Calculated properties

Ir2AuZn3 in C2/m, Ga substituting for Zn (8-fold site), 1 in 12; DFT (LDA); density of states within about 0.4 eV of the Fermi level: 0.231 states/eV per atom
RuBaP in No. 129; HISS; calculated band gap: 0.00 eV
PtZrSi2 in No. 11, neutral missing Si atom (V_Si) (8-fold site), 32-atom cell, from the pure elements; DFT-HSE06 (remark: doubtful: it includes the strain energy of another functional's geometry); defect formation energy: 1.84 eV
In2S3 in No. 167, (10-10) slab, 5.7 Å film; DFT-r2SCAN; electron affinity: 4.46 eV
Pt2TiMgSr in No. 119, (100) slab, 4.3 Å film; DFT-r2SCAN; surface energy: 1.17 J/m²
Ir2TaZr in No. 123, (110) slab, 8.4 Å film; DFT-PBEsol; surface energy: 2.62 J/m²
V3TaNb2C6 in P-1, Zr substituting for Nb, 1 in 4; DFT-PBEsol; density of states within about 0.4 eV of the Fermi level: 0.429 states/eV per atom
Co2ZrGe2 in I4/mmm, (100) surface, 7.5 Å film; HISS+SOC (remark: doubtful: the cells may be in different spin or electronic states, so their differences needn't come from the stated change); work function: 4.53 eV